Calculated properties

## Zr₃Si(100) [P4₂/n] on Pd(100) [Fm-3m]
r²SCAN+rVV10 results
W_sep: 4.93 J m-2
d_min (film–substrate): 2.36 angstrom
contact potential across the interface: -1.44 eV

## Al₂O₃(0001) [R-3c] on NaBr(110) [Fm-3m]
r²SCAN+rVV10 results
W_sep: 1.01 J m-2
d_min (film–substrate): 2.29 angstrom
potential step due to the interface dipole: -0.28 eV